Co2Mg4YSr (Amm2) was studied in mBEEF (remark: doubtful: it includes the strain energy of another functional's geometry), where its formation energy equals 0.10 eV per atom.
Within MACE-MPA-0 (machine-learned potential), Ti3CrC2N2 (P-6m2) is found to have a formation energy of -0.69 eV per atom.
Within SevenNet-0 (machine-learned potential), Ni9ZnAs2 (P4/mmm) is found to have a formation energy of -0.15 eV per atom.
Ti3Y5N8 (R-3m) was studied in r²SCAN, where its formation energy equals -1.82 eV per atom.
Ni2AuCuIn2 (P3m1) was studied in GGA-PBEsol, where its formation energy equals -0.04 eV per atom.
AlGa3S4I4 (Cm) was studied in r²SCAN (remark: doubtful: it includes the strain energy of another functional's geometry), where its formation energy equals -0.86 eV per atom.
PtZrGe2 (P4/nmm) was studied in MACE-MPA-0 (machine-learned potential), where its formation energy equals -0.65 eV per atom.
Within SevenNet-l3i5 (machine-learned potential), HfTa2SiC4 (R3m) is found to have a formation energy of -0.35 eV per atom.
Within WC, PtPd2NiGe4 (Pm) (remark: doubtful: it includes the strain energy of another functional's geometry) is found to have a formation energy of -0.46 eV per atom.
Within AM05, YHfPt2 (P4/mmm) (remark: doubtful: it includes the strain energy of another functional's geometry) is found to have a formation energy of -1.07 eV per atom.
SnSe (P63/mmc) was studied in GGA-PBEsol, where its formation energy equals -0.38 eV per atom. Experiment gives SnSe (Pnma) a formation enthalpy of -86.4 kJ/mol.
Ta2LaSi2C (P4/mmm) was studied in vdW-DF-cx (remark: doubtful: it includes the strain energy of another functional's geometry), where its formation energy equals -0.65 eV per atom.
Within GGA-PBEsol, Ti3Si (Pm-3n) is found to have a formation energy of -0.50 eV per atom.
Within rSCAN, Cd3BeSe2Te2 (Pmm2) is found to have a formation energy of -0.59 eV per atom.
SnSrS2 (R-3m) was studied in AM05, where its formation energy equals -1.18 eV per atom.
AlB2-type MgB2 (P6/mmm) was studied in RPA@r2SCAN, where its formation energy equals -0.18 eV per atom. Experiment gives it a formation enthalpy of -13.3 kcal/mol (298 K).
La5BaTe8 (I-4) was studied in WC (remark: doubtful: it includes the strain energy of another functional's geometry), where its formation energy equals -1.66 eV per atom.
CoNbZrSi2 (I-4m2) was studied in rSCAN (remark: doubtful: it includes the strain energy of another functional's geometry), where its formation energy equals -0.49 eV per atom.
Within RPA@r2SCAN, Ti2ZrHfO8 (P-42m) is found to have a formation energy of -3.33 eV per atom.
Within r²SCAN, Au3K2CsC6 (C2/m) is found to have a formation energy of 0.08 eV per atom.
Within GGA-PBEsol, SnAuAg4Sb2 (P-4m2) is found to have a formation energy of 0.04 eV per atom.
Within r²SCAN, BaCdO2 (P3121) is found to have a formation energy of -2.02 eV per atom.
Within r²SCAN, Ge3PbC4 (Pm) is found to have a formation energy of 0.91 eV per atom.
AgCoLa2 (P4/mmm) was studied in r²SCAN, where its formation energy equals -0.06 eV per atom.